Task: estimate the HSE06 result for Hf6Ta4Ga5Ge [C2/m, #12] (near configuration).
Answer: DOS within ~0.4 eV of EF 0.295 states/eV per atom

Q: What does r²SCAN give for Y6As3TeS2 [C2/m, #12]?
A: The DOS within ~0.4 eV of EF is 0.325 states/eV per atom.

Q: What does HLE17 give for Ba2CuGe3 [Fmmm, #69]?
A: The DOS within ~0.4 eV of EF is 0.293 states/eV per atom.

Q: What does PBEsol give for a neutral Ag-on-Al antisite defect (next to 2 Ag and 10 Cu) in Ag2Cu7Al3 [Imm2, #44] (36-site supercell)?
A: The DOS within ~0.4 eV of EF is 0.296 states/eV per atom.

Task: estimate the PBEsol result for Mg5Pd2Cu [Pbam, #55].
Answer: DOS within ~0.4 eV of EF 0.334 states/eV per atom

Task: estimate the r2SCAN+rVV10 result for a neutral Ti-site vacancy in TiRuAl5 [P4/mmm, #123] (28-site supercell).
Answer: DOS within ~0.4 eV of EF 0.364 states/eV per atom

Task: estimate the PBEsol result for Br substituting for Se (4-fold site) in W4AlSe8 [F-43m] (1 in 16) (remark: doubtful: the cells may differ in a second way, such as a distortion that only some of them made, so their differences needn't come from the stated change).
Answer: DOS within ~0.4 eV of EF 0.465 states/eV per atom

Task: estimate the r²SCAN result for Sc2Ag3 [I4/mmm, #139].
Answer: DOS within ~0.4 eV of EF 0.634 states/eV per atom

Task: estimate the HSE06 result for a neutral Hf-site vacancy in Hf2Cr3Ir [P63/mmc, #194] (36-site supercell).
Answer: DOS within ~0.4 eV of EF 0.659 states/eV per atom

Task: estimate the HSE06 result for a Sn substitutional on Ga (6-fold site) in Y3Cu2Ga9 [C2/m, #12] (site fraction 1/18).
Answer: DOS within ~0.4 eV of EF 0.268 states/eV per atom

Task: estimate the rSCAN result for Ti2In [I4/mmm, #139].
Answer: DOS within ~0.4 eV of EF 0.860 states/eV per atom

Task: estimate the LDA (VWN) result for Pd substituting for Fe (next to 8 Fe) in Fe3Si [Fm-3m] (16.7% Pd).
Answer: DOS within ~0.4 eV of EF 0.944 states/eV per atom, spin polarization around the Fermi energy -21.77 %, net spin magnetic moment per cell 10.01 Bohr magnetons and highest spin moment of any atom 2.016 Bohr magnetons

Task: estimate the LDA result for SrSiS3 [Pm-3m, #221].
Answer: DOS within ~0.4 eV of EF 0.421 states/eV per atom

Q: What does HSE06 give for a neutral Al-on-Ta antisite in TaCu2Al [P4mm] (32-atom cell)?
A: The DOS within ~0.4 eV of EF is 0.321 states/eV per atom.

Task: estimate the PBEsol result for an Au substitutional on Ru (site 4 of 4) in Ba2Ru7O18 [P-1, #2] (site fraction 1/7).
Answer: DOS within ~0.4 eV of EF 0.584 states/eV per atom, net spin magnetic moment per cell 0.000 Bohr magnetons, highest spin moment of any atom 0.000 Bohr magnetons and spin polarization around the Fermi energy -0.40 %

Q: What does vdW-DF3-opt1 give for Sb substituting for Ge (site 3 of 4) in Ge4C [R-3m] (1 in 24)?
A: The DOS within ~0.4 eV of EF is 0.167 states/eV per atom.

Task: estimate the HSE12 result for a neutral V-on-Cr antisite (next to 8 Cr) in V3Cr5 [Im-3m] (32-atom cell).
Answer: DOS within ~0.4 eV of EF 0.577 states/eV per atom

Q: What does PBEsol give for V substituting for Ti in Ti2NbMn3 [P4/mmm] (1 in 8)?
A: The DOS within ~0.4 eV of EF is 0.877 states/eV per atom, the spin polarization around the Fermi energy is -15.55 %, the net spin magnetic moment per cell is 2.549 Bohr magnetons and the highest spin moment of any atom is 0.493 Bohr magnetons.

Task: estimate the r2SCAN+rVV10 result for a Mo substitutional on Ti in Ti2Zn5Sn [Pbam, #55] (site fraction 1/8).
Answer: DOS within ~0.4 eV of EF 0.359 states/eV per atom

Q: What does r²SCAN give for a neutral Al vacancy (site 1 of 3) in Ca2YAl9 [R-3m] (48-atom cell)?
A: The DOS within ~0.4 eV of EF is 0.401 states/eV per atom.

Q: What does HSEsol give for an As substitutional on N (site 2 of 2) in MgSc3N [P1, #1] (site fraction 1/6)?
A: The DOS within ~0.4 eV of EF is 0.601 states/eV per atom.

Q: What does r2SCAN+D3(BJ) give for Pb substituting for Ta in 2H-TaSe2 [P63/mmc] (5.56% Pb) (remark: doubtful: the cells may differ in a second way, such as a distortion that only some of them made, so their differences needn't come from the stated change)?
A: The DOS within ~0.4 eV of EF is 0.543 states/eV per atom.

Task: estimate the BLYP result for a Pd substitutional on Al in NiAs-type AlP (site fraction 1/24).
Answer: DOS within ~0.4 eV of EF 0.176 states/eV per atom

Task: estimate the HSE06 result for neutral F in an interstitial position in Ga3Al3N5As [P3m1, #156] (48-site supercell).
Answer: DOS within ~0.4 eV of EF 0.049 states/eV per atom